First-principles data

| Crystal | Case | Functional | Remark | Result |
|---|---|---|---|---|
| Rh_6/RuAl(110) (clean surface) | lowest form found, unreacted with the surface | PBEsol | the same calculation in r2SCAN+rVV10 missed its lab check; a larger cell may hold a lower, longer shape | island binding energy per atom with respect to well-separated adatoms (> 0 if bound) 0.45 eV; E_detach (one atom to an isolated adatom) 0.76 eV; energy per metal atom referenced to the bulk phase of the metal 0.51 eV; energy released per atom on forming the adsorbed cluster from free gas-phase atoms (positive if exothermic) 6.16 eV; reaction energy for dissociation into adsorbed fragments of 4 and 2 atoms 1.16 eV; reaction energy for dissociation into adsorbed fragments of 3 and 3 atoms 0.54 eV |
| cluster of 6 Au atoms on a WSe2 monolayer | lowest form found, unreacted with the surface | r2SCAN+rVV10 | this method missed its lab check | island binding energy per atom with respect to well-separated adatoms (> 0 if bound) 1.52 eV; energy per metal atom referenced to the bulk phase of the metal 1.34 eV; energy released per atom on forming the adsorbed cluster from free gas-phase atoms (positive if exothermic) 2.47 eV; reaction energy for dissociation into adsorbed fragments of 4 and 2 atoms 1.87 eV; reaction energy for dissociation into adsorbed fragments of 3 and 3 atoms 2.83 eV |
| cluster of 6 titanium atoms on an octahedrally coordinated (1T) HfS2 monolayer | lowest form found, unreacted with the surface | r2SCAN+rVV10 | this method missed its lab check; its magnetic state differs between methods | island binding energy per atom with respect to well-separated adatoms (> 0 if bound) -0.19 eV; E_detach (one atom to an isolated adatom) -0.11 eV; energy per metal atom referenced to the bulk phase of the metal 0.92 eV; energy released per atom on forming the adsorbed cluster from free gas-phase atoms (positive if exothermic) 3.96 eV; reaction energy for dissociation into adsorbed fragments of 4 and 2 atoms 0.31 eV; reaction energy for dissociation into adsorbed fragments of 3 and 3 atoms -0.60 eV |
| cluster of 4 Co atoms on the clean β-Si3N4(0001) surface | lowest form found, unreacted with the surface | HSE06+D3(BJ)//r2SCAN+rVV10 | the same calculation in r2SCAN+rVV10 missed its lab check; the program warned about an electronic state; the surface is metastable, as it has a lower form | island binding energy per atom with respect to well-separated adatoms (> 0 if bound) -0.09 eV; energy released per atom on forming the adsorbed cluster from free gas-phase atoms (positive if exothermic) 3.91 eV; reaction energy for dissociation into adsorbed fragments of 2 and 2 atoms 0.73 eV |
| cluster of 3 Cu atoms on α-cristobalite SiO2(101) terminated by 2.4 OSi(CH3)3 and 2.4 OH groups per square nanometer | lowest form found, unreacted with the surface | PBEsol | the same calculation in r2SCAN+rVV10 missed its lab check; an atom lies within the surface; may include a change of the surface itself | island binding energy per atom with respect to well-separated adatoms (> 0 if bound) 1.32 eV; E_detach (one atom to an isolated adatom) 1.14 eV |
| 4-atom Ni cluster on bare Ta-terminated θ-TaN(0001) | lowest form found, unreacted with the surface | r2SCAN+rVV10 | this method missed its lab check; the program warned about an electronic state; the slab's magnetism may be an artefact | island binding energy per atom with respect to well-separated adatoms (> 0 if bound) 0.06 eV; E_detach (one atom to an isolated adatom) 0.08 eV; energy per metal atom referenced to the bulk phase of the metal -0.17 eV; energy released per atom on forming the adsorbed cluster from free gas-phase atoms (positive if exothermic) 5.02 eV; reaction energy for dissociation into adsorbed fragments of 2 and 2 atoms 0.20 eV |
| Rh_4 on Ru(0001)-(2×2)-O (0.25 ML, hcp sites) | lowest form found, unreacted with the surface | RPBE | the same calculation in r2SCAN+rVV10 missed its lab check; a larger cell may hold a lower, longer shape; rests on an intact structure that is metastable against reacting with the surface | island binding energy per atom with respect to well-separated adatoms (> 0 if bound) 0.47 eV; E_detach (one atom to an isolated adatom) 0.57 eV; energy per metal atom referenced to the bulk phase of the metal 1.04 eV; energy released per atom on forming the adsorbed cluster from free gas-phase atoms (positive if exothermic) 3.95 eV; reaction energy for dissociation into adsorbed fragments of 2 and 2 atoms 0.76 eV |
| cluster of 6 Cu atoms on a MoTe2 monolayer | lowest form found, unreacted with the surface | HSE06+D3(BJ)//r2SCAN+rVV10 | the same calculation in r2SCAN+rVV10 missed its lab check | island binding energy per atom with respect to well-separated adatoms (> 0 if bound) 0.73 eV; energy released per atom on forming the adsorbed cluster from free gas-phase atoms (positive if exothermic) 2.34 eV; reaction energy for dissociation into adsorbed fragments of 4 and 2 atoms 2.16 eV |
| cluster of 6 Ni atoms on Rh(111) | lowest form found, unreacted with the surface | PBEsol | the same calculation in r2SCAN+rVV10 missed its lab check | island binding energy per atom with respect to well-separated adatoms (> 0 if bound) 0.58 eV; E_detach (one atom to an isolated adatom) 0.88 eV; energy per metal atom referenced to the bulk phase of the metal 0.58 eV; energy released per atom on forming the adsorbed cluster from free gas-phase atoms (positive if exothermic) 4.88 eV; reaction energy for dissociation into adsorbed fragments of 4 and 2 atoms 1.40 eV; reaction energy for dissociation into adsorbed fragments of 3 and 3 atoms 1.30 eV |
| a 4-atom Ti cluster on monolayer MoS2 | lowest form found, unreacted with the surface | rev-vdW-DF2 | the same calculation in r2SCAN+rVV10 missed its lab check; rests on an intact structure that is metastable against reacting with the surface | island binding energy per atom with respect to well-separated adatoms (> 0 if bound) 1.23 eV; E_detach (one atom to an isolated adatom) 0.80 eV; energy per metal atom referenced to the bulk phase of the metal 1.43 eV; energy released per atom on forming the adsorbed cluster from free gas-phase atoms (positive if exothermic) 3.95 eV; reaction energy for dissociation into adsorbed fragments of 2 and 2 atoms 2.36 eV |
| Ru_4 on hydroxylated α-Al2O3(0001) (15.3 bridging OH nm⁻²) | lowest form found, unreacted with the surface | rev-vdW-DF2 | the same calculation in r2SCAN+rVV10 missed its lab check; rests on an intact structure that is metastable against reacting with the surface | island binding energy per atom with respect to well-separated adatoms (> 0 if bound) 2.88 eV; E_detach (one atom to an isolated adatom) 4.59 eV |
| a 5-atom Ru cluster on bare monoclinic ZrO2(-111) | lowest form found, unreacted with the surface | r2SCAN+rVV10 | this method missed its lab check; rests on an intact structure that is metastable against reacting with the surface | island binding energy per atom with respect to well-separated adatoms (> 0 if bound) 1.60 eV; E_detach (one atom to an isolated adatom) 2.60 eV |
| a 2-atom Ti cluster on bare β-Mo2N(001) | lowest form found, unreacted with the surface | r2SCAN+rVV10 | this method missed its lab check; rests on an intact structure that is metastable against reacting with the surface; the slab's magnetism may be an artefact | island binding energy per atom with respect to well-separated adatoms (> 0 if bound) 0.34 eV; E_detach (one atom to an isolated adatom) 0.69 eV; energy per metal atom referenced to the bulk phase of the metal 0.45 eV; energy released per atom on forming the adsorbed cluster from free gas-phase atoms (positive if exothermic) 4.43 eV |
| a 6-atom Ru cluster on monolayer 1T-SnS2 | lowest form found, unreacted with the surface | r2SCAN+rVV10 | this method missed its lab check; a larger cell may hold a lower, longer shape; rests on an intact structure that is metastable against reacting with the surface | island binding energy per atom with respect to well-separated adatoms (> 0 if bound) -0.08 eV; E_detach (one atom to an isolated adatom) 0.16 eV; energy per metal atom referenced to the bulk phase of the metal 1.95 eV; energy released per atom on forming the adsorbed cluster from free gas-phase atoms (positive if exothermic) 4.72 eV |
| Pt_2/MgO(100) (clean surface) | lowest form found, unreacted with the surface | PBEsol | the same calculation in r2SCAN+rVV10 missed its lab check | island binding energy per atom with respect to well-separated adatoms (> 0 if bound) 0.44 eV; E_detach (one atom to an isolated adatom) 0.87 eV; energy per metal atom referenced to the bulk phase of the metal 3.09 eV |
| a 6-atom W cluster on Ir(111) | lowest form found, unreacted with the surface | r2SCAN+rVV10 | this method missed its lab check; a larger cell may hold a lower, longer shape | island binding energy per atom with respect to well-separated adatoms (> 0 if bound) 0.39 eV; E_detach (one atom to an isolated adatom) 0.65 eV; energy per metal atom referenced to the bulk phase of the metal 1.30 eV; energy released per atom on forming the adsorbed cluster from free gas-phase atoms (positive if exothermic) 7.06 eV; reaction energy for dissociation into adsorbed fragments of 4 and 2 atoms 1.66 eV; reaction energy for dissociation into adsorbed fragments of 3 and 3 atoms 0.80 eV |
| a 4-atom Mn cluster on bare TiN(100) | lowest form found, unreacted with the surface | r2SCAN+rVV10 | this method missed its lab check | island binding energy per atom with respect to well-separated adatoms (> 0 if bound) 0.86 eV; E_detach (one atom to an isolated adatom) 1.62 eV; energy released per atom on forming the adsorbed cluster from free gas-phase atoms (positive if exothermic) 2.46 eV; reaction energy for dissociation into adsorbed fragments of 2 and 2 atoms 1.67 eV |
| cluster of 6 Au atoms on W(110) | lowest form found, unreacted with the surface | RPBE | the same calculation in r2SCAN+rVV10 missed its lab check; a larger cell may hold a lower, longer shape | island binding energy per atom with respect to well-separated adatoms (> 0 if bound) -0.07 eV; E_detach (one atom to an isolated adatom) -0.11 eV; energy per metal atom referenced to the bulk phase of the metal -0.65 eV; energy released per atom on forming the adsorbed cluster from free gas-phase atoms (positive if exothermic) 3.11 eV; reaction energy for dissociation into adsorbed fragments of 4 and 2 atoms -0.27 eV; reaction energy for dissociation into adsorbed fragments of 3 and 3 atoms -0.07 eV |
| a 6-atom W cluster on bare tetragonal W2N(001), of the β-Mo2N type | lowest form found, unreacted with the surface | RPBE | the same calculation in r2SCAN+rVV10 missed its lab check; a larger cell may hold a lower, longer shape; rests on an intact structure that is metastable against reacting with the surface; the surface is metastable, as it has a lower form | island binding energy per atom with respect to well-separated adatoms (> 0 if bound) 0.97 eV; E_detach (one atom to an isolated adatom) 1.29 eV; energy per metal atom referenced to the bulk phase of the metal 1.52 eV; energy released per atom on forming the adsorbed cluster from free gas-phase atoms (positive if exothermic) 6.14 eV; reaction energy for dissociation into adsorbed fragments of 4 and 2 atoms 2.52 eV; reaction energy for dissociation into adsorbed fragments of 3 and 3 atoms 2.38 eV |
| 3-atom Ti cluster on the bare, p(2×2)-reconstructed Si(100) surface with buckled dimers | lowest form found, unreacted with the surface | rev-vdW-DF2 | the same calculation in r2SCAN+rVV10 missed its lab check; may include a change of the surface itself; an atom lies within the surface; rests on an intact structure that is metastable against reacting with the surface; the flat form isn't level | island binding energy per atom with respect to well-separated adatoms (> 0 if bound) -0.20 eV; E_detach (one atom to an isolated adatom) 0.40 eV; energy per metal atom referenced to the bulk phase of the metal 0.17 eV; energy released per atom on forming the adsorbed cluster from free gas-phase atoms (positive if exothermic) 5.21 eV |
| Ni_6/NiAl(110) (clean surface) | lowest form found, unreacted with the surface | RPBE | the same calculation in r2SCAN+rVV10 missed its lab check | island binding energy per atom with respect to well-separated adatoms (> 0 if bound) 0.34 eV; E_detach (one atom to an isolated adatom) 0.56 eV; energy per metal atom referenced to the bulk phase of the metal 0.56 eV; energy released per atom on forming the adsorbed cluster from free gas-phase atoms (positive if exothermic) 3.58 eV; reaction energy for dissociation into adsorbed fragments of 3 and 3 atoms 1.03 eV |
| cluster of 6 Mn atoms on a WS2 monolayer | lowest form found, unreacted with the surface | r2SCAN+rVV10 | this method missed its lab check | island binding energy per atom with respect to well-separated adatoms (> 0 if bound) 1.12 eV; E_detach (one atom to an isolated adatom) 1.82 eV; energy released per atom on forming the adsorbed cluster from free gas-phase atoms (positive if exothermic) 1.77 eV; reaction energy for dissociation into adsorbed fragments of 3 and 3 atoms 2.23 eV |
| a 4-atom Bi cluster on bare monoclinic HfO2(-111) | lowest form found, unreacted with the surface | r2SCAN+rVV10 | this method missed its lab check | island binding energy per atom with respect to well-separated adatoms (> 0 if bound) 1.32 eV; E_detach (one atom to an isolated adatom) 1.84 eV; energy released per atom on forming the adsorbed cluster from free gas-phase atoms (positive if exothermic) 2.28 eV; reaction energy for dissociation into adsorbed fragments of 2 and 2 atoms 1.85 eV |
| cluster of 4 Cu atoms on Ti(0001) | lowest form found, unreacted with the surface | r2SCAN+rVV10 | this method missed its lab check; the slab's magnetism may be an artefact | island binding energy per atom with respect to well-separated adatoms (> 0 if bound) 0.33 eV; E_detach (one atom to an isolated adatom) 0.47 eV; energy per metal atom referenced to the bulk phase of the metal 0.19 eV; energy released per atom on forming the adsorbed cluster from free gas-phase atoms (positive if exothermic) 3.94 eV; reaction energy for dissociation into adsorbed fragments of 2 and 2 atoms 0.31 eV |